First-principles data

With rev-vdW-DF2, we obtain for the elementary step HI* → H* + I* over the silicon-terminated (112) facet of tetragonal WSi2 with fluorine preadsorbed at 14.5 atoms nm⁻² (supercell area of 1.24 nm²) (remark: the layer has a lower arrangement that the search missed; the surface itself rearranges; counts from the reactant's rearranged layer; the top may be too high, as its layer is in a higher form than the reactant's; may include a further rebuilding of the surface) a I-H distance in the transition state (breaking bond) of 2.04 Å, a magnitude of the transition state's imaginary frequency (rigid slab) of 743 cm-1, a net Bader charge on the adsorbate in the transition state of -0.36 e and a zero-point correction to the forward barrier of -0.03 eV.
With LAK on r²SCAN geometries, we obtain for a Ga atom (bonded to 5 O; 3.47 Å from the defect) at an O vacancy holding one H (charge -1; as H on metal; the missing O was bonded to 3 In and 1 Ga; nearest metals In at 1.9 Å, Ga at 2.1 Å, In at 2.1 Å, In at 2.6 Å and In at 3.3 Å) in amorphous In-Ga oxide (In:Ga = 2:1) (remark: such values missed their lab check; a learned potential made the glass; the structure isn't a minimum in HSE06; it may ionize in a larger cell; metals trap two of the electrons, and in HSE06 such forms are almost never as stable as charge +1) a quadrupole coupling C_Q of ⁷¹Ga of -14.4 MHz.